First-principles data

When the Ca-Au compound Ca₃Au₈ in Im3̄m, cubic (at 4.5 GPa) is calculated with r2SCAN, the density of states within about 0.4 eV of the Fermi level is 0.382 states/eV per atom.
When the Nb-W compound NbW in R3̄m, rhombohedral is calculated with PBE, the density of states within about 0.4 eV of the Fermi level is 0.694 states/eV per atom and the energy relative to the Cmmm order is 1.650 meV/atom.
When V₄GeS₈ in F4̄3m, cubic is calculated with PBE, the density of states within about 0.4 eV of the Fermi level is 0.474 states/eV per atom, the spin polarisation near the Fermi level is -21.26 % and the largest spin moment on one atom is 0.852 μB. Experiment gives V4GeS8 (F-43m) an ordered moment of 0.5 μB (for V, neutron diffraction).
We ran PBEsol on TaNb3Co8 in P3m1 (spins alternating (11-20) planes) and found that its density of states within about 0.4 eV of the Fermi level is 1.455 states/eV per atom, its spin polarisation near the Fermi level is -4.89 %, its largest spin moment on one atom is 0.402 μB and its energy relative to the ferromagnetic start is 0.02 meV per Co atom.
When Rh₅B₄ (rhodium boride) in P6₃/mmc, hexagonal (at 5 GPa) is calculated with PBEsol (remark: doubtful), the density of states within about 0.4 eV of the Fermi level is 0.317 states/eV per atom.
When the Hf-Mn compound HfMn₂ in P6₃/mmc, hexagonal is calculated with revPBE, the density of states within about 0.4 eV of the Fermi level is 1.270 states/eV per atom.
We ran GFN1-xTB (tight binding) on NbW₃Se₈ (niobium tungsten selenide) in Imm2, orthorhombic (+2% biaxial strain in the (010) plane, other dimensions held) and found that its density of states within about 0.4 eV of the Fermi level is 0.306 states/eV per atom, its energy relative to the unstrained cell is 8.298 meV/atom and its mean in-plane stress, positive in tension is 3.347 GPa.
When WMo₆C₇ (tungsten molybdenum carbide) in Cm, monoclinic (+1% biaxial strain in the (100) plane) is calculated with PBE, the density of states within about 0.4 eV of the Fermi level is 0.227 states/eV per atom, the energy relative to the unstrained cell is 4.718 meV/atom and the mean in-plane stress, positive in tension is 7.151 GPa.
We ran rev-vdW-DF2 on Zr₃Si (zirconium silicide) in P4₂/n, tetragonal and found that its density of states within about 0.4 eV of the Fermi level is 0.985 states/eV per atom.
We ran RPBE on In6Al2N7Sb in Cm (remark: doubtful) and found that its density of states within about 0.4 eV of the Fermi level is 0.095 states/eV per atom.
We ran r2SCAN on ordered W₀.₇₅Mo₀.₂₅Si₂ in P2/m, monoclinic (+3% biaxial strain in the (010) plane, other dimensions held) and found that its density of states within about 0.4 eV of the Fermi level is 0.119 states/eV per atom, its energy relative to the unstrained cell is 42.51 meV/atom and its mean in-plane stress, positive in tension is 15.65 GPa.
We ran PBE+D2 on Ga₂ScB₃As₆ in P3m1, trigonal and found that its density of states within about 0.4 eV of the Fermi level is 0.483 states/eV per atom.